DFT results

Formula, Case, Functional, Remark, ¹⁷O NMR quadrupolar coupling parameter C_Q [MHz]
amorphous oxide with a metal composition of In:Ga:Zn = 1:3:6, "O atom (bonded to 1 In, 1 Ga and 2 Zn; 2.54 Å from the defect) at interstitial H (charge -1; as H on metal; nearest metals Ga at 1.6 Å, Ga at 2.3 Å, Zn at 2.6 Å, Zn at 3.1 Å and Zn at 3.3 Å)", HSE06 on r²SCAN geometries, "such values missed their lab check; a learned potential made the glass; usually not the lowest form at this charge; the sign means little, as η is near 1", -2.22